DFT results

| Crystal | System | Method | Remark | Mean bond distance from O to its 2 nearest-neighbor cations at the surface the polarization points away from [angstrom] | Average Bader charge of O bonded to 2 cations at the negative polar face [e] | Mean bond distance from O to its 3 nearest-neighbor cations at the surface the polarization points away from [angstrom] | Average Bader charge of O bonded to 3 cations at the negative polar face [e] |
|---|---|---|---|---|---|---|---|
| free-standing Hf<sub>0.5</sub>Zr<sub>0.5</sub>O<sub>2</sub> slab (parent phase: polar orthorhombic Pca21, orientation: (011), cation layers: 8) | clean slab, biaxial strain of -1.5%, polar axis along c, alternating Hf/Zr layers | r2SCAN+rVV10 | not checked against measurements; it may have no barrier to the lower form; only metastable | 2.00 | -1.24 | 2.10 | -1.31 |